* orthorhombic CaLaAgSe3 (No. 62), gap: HSE06, wavelength: 254, period: 100, width: 30, height: 150: Meep, on r2SCAN with the gap of HSE06 wire grid polarizer contrast ratio at 254 nm 52.6 dB, optical transmission through the wire-grid polarizer (WGP) at 254 nm 43 %